Simulation summary

GaN was studied in HSE, where its lattice thermal conductivity along the most conductive direction at room temperature from the Boltzmann transport equation with HSE06 equals 237.08 W/m-K and its HSE06 gain in phonon thermal conductivity at room temperature on removing isotope scattering equals 36.0 %.